Computed values

MS2 predicts that SrRu<sub>2</sub>Sn<sub>2</sub> [No. 139] has a calculated band gap of 0.00 eV.
HSEsol predicts that Sc<sub>4</sub>ZrFe<sub>5</sub> [No. 123] (at 6 GPa) (remark: doubtful) has a calculated band gap of 0.00 eV.
r2SCAN gives MgMoN<sub>2</sub> [No. 156] (25% unlike-species pairs, P3m1 ordering) a calculated band gap of 0.00 eV.
r2SCAN gives Co5Ni4 [I4/mmm] (+0.75% shear strain between [001] and [110]) a calculated band gap of 0.00 eV.
PBEsol gives Mg<sub>3</sub>HgZnSe<sub>5</sub> [No. 160] (using the Mg<sub>3</sub>HgZnS<sub>5</sub> cell parameters) a calculated band gap of 0.95 eV.
HSE06 gives Cd4HgS5 [R-3m] a calculated band gap of 0.58 eV.
HSE06 gives Pd4PtSe [C2/m] a calculated band gap of 0.00 eV.
HSE06 predicts that Y<sub>3</sub>IrAl<sub>3</sub>SnGe [No. 174] has a calculated band gap of 0.00 eV.